First-principles data

KSbTe2 (#15) | r2SCAN | crystal density 4.229 g/cm3 | average nearest-neighbor distance 2.979 Å | a 9.486 Å | b-axis lattice constant 10.28 Å | c 7.816 Å | β angle of the conventional unit cell 121.0 °
TiF (R-3m), at 1.5 GPa | HSE06+D3(BJ) | calculated band gap 0.0 eV
Sn3PbSi2 (Imm2), +3.6% biaxial strain in the (100) plane, other dimensions held | HSE06 | calculated band gap 0.0 eV
Mg4PdAg (P4/mmm) | HSE06 | calculated band gap 0.0 eV
Sc3Cu2Zn (#123), -1% uniaxial strain along [110] | MACE-MPA-0 (machine-learned potential) | atomic volume 18 Å³/atom
zinc metavanadate (#38), at 4 GPa | PBEsol | lowest zone-center optical phonon frequency (negative if imaginary) -49.09 cm-1 | direction-averaged optical dielectric constant 4.226 | direction-averaged n(0) 2.056
Ag2CoSnS4 (I-42m), -0.8% biaxial strain in the (100) plane | PBEsol+DMFT | calculated band gap 1.0 eV
Ca2MgTe2S (#71) | r2SCAN | harmonic average of the effective mass of holes over crystal directions 0.647 m0
TiCuAl4 (#123) | MACE-MPA-0 (machine-learned potential) | atomic volume 18 Å³/atom
RbScSe2 (#164) | G0W0+BSE | refractive index at λ = 589 nm from the Bethe–Salpeter equation 2.484
Y2NiZnSi2 (#25), at 7.5 GPa | HSEsol (remark: doubtful: the cell's symmetry or starting geometry may have kept it from a lower structure) | near-Fermi-level density of states (DOS, window half-width ≈ 0.2 eV) 0.464 states/eV per atom
MgCdZn2Se2S2 (#5), -2.25% biaxial strain in the (001) plane | HSE06 (remark: without LO-TO splitting) | ω_max(Γ) 367 cm-1